Compound  Space group  Case  Functional  Cell volume per atom [Å³/atom]
In3SbBi2  Pmm2  -1% biaxial strain in the (001) plane  PBEsol  28.5